{"compound": "anti-NiAs-type RhB(11-23) surface", "method": "DFT (r2SCAN)", "surface energy [J/m^2]": 2.15}
{"compound": "AuSi2AsP2(110) surface", "space_group": "Cmc21", "method": "DFT (r2SCAN)", "surface energy [J/m^2]": 0.32}
{"compound": "K2Ba7(O2)8(113) surface", "space_group": "P-1", "method": "DFT (r2SCAN)", "surface energy [J/m^2]": 0.46}
{"compound": "Li2Sc2O", "space_group": "Fd-3m", "system": "(331) surface", "method": "r²SCAN+rVV10", "surface energy [J/m^2]": 0.89}